Calculations on S on O's site next to interstitial O in monoclinic HfO2 (P21/c) with HSE06 (remark: S_O–O_i(+2) has rearranged away from the named sites) yield a total magnetic moment in charge state +2 of 0 μ_B.